## (-111)-oriented monoclinic HfO2 after surface hydroxylation (2.3 × 10¹⁴ terminal and 2.3 × 10¹⁴ bridging OH groups/cm²), surface O atom (bonded to W of the adsorbate; accepting an H bond from O; 0.7 Å above the adsorbate-free surface's top heavy atom) beside the adsorbed product of the step O-H* + WCl5 → O-WCl4* + HCl, coverage 0.76 per nm²
r2SCAN on r2SCAN+rVV10 geometries results
remark: the product may have lower forms
Bader atomic charge q(O) in the electronic ground state: -0.88 e
Q_Bader of O (final state, incl. core-hole charge): -0.58 e